Calculated properties

* an antiparallel bilayer of BN in Ab Cb stacking, sites lettered from the bottom, anions in capitals: rev-vdW-DF2 (remark: not checked against measurements) valence band edge Ev relative to the vacuum above the top surface -6.014 eV, conduction band edge Ec relative to the vacuum level on the upper side -1.905 eV
* 3-monolayer-thick WSe2 film stacked as AbA CaC AbA, stacking written from the bottom layer up, anion sites capitalized: HSE06 on r2SCAN+rVV10 geometries (remark: not checked against measurements) Ev(Γ) vs. top-surface vacuum level -5.330 eV, layer 1 contribution to the VBM (layers counted from the bottom) 22 %, layer 2 contribution to the VBM (layers counted from the bottom) 56 %, layer 3 contribution to the VBM (layers counted from the bottom) 22 %, vacuum-aligned CBM at fractional position 0.53 along Γ→K (top-side vacuum reference) -3.555 eV, share of the CBM partial charge density in layer 1 from the bottom 23 %